Compound & Theory & Remark & Standard deviation over sites of the filled Kohn-Sham defect level (charge -1, as a hydroxyl beside two trapped electrons) [eV] \\
\hline
hydrogen interstitial in low-density a-InGaZnO$_{4}$ with a density of 5.53 g cm⁻³ & r2SCAN & a learned potential made the glass; not checked against measurements; leaves out levels buried in the valence band; some of its traps are shallow in r2SCAN, and may ionise in a larger cell & 0.31 \\